orthorhombic AgLi₂I₃ (space group Cmc2₁); WC (remark: doubtful: it includes the strain energy of another functional's geometry); alloy formation enthalpy from the P63mc parent compounds AgI and LiI 1.226 meV/atom